Simulation summary

When the band of the Si-O stretch of OH bonded to Si (mixed with the bend of OH bonded to Si; the lower in wavenumber of 2 such; one mode per cell) at the reacting site after the step Hf-O-H* + SiH3(NiPr2) → Hf-O-SiH3* + HNiPr2 (earlier: HfCl4 binds at O-H and loses Cl as HCl, then H2O replaces the grafted group's Cl with OH, releasing HCl (three times)) on alpha-cristobalite SiO₂ (101) surface carrying 4.9 × 10¹⁴ single silanols/cm² (cell area 1.6 nm²) is calculated with r2SCAN+rVV10 (remark: not checked against measurements; the product may have lower forms), the infrared intensity per cell for polarization perpendicular to the surface is 27 km/mol.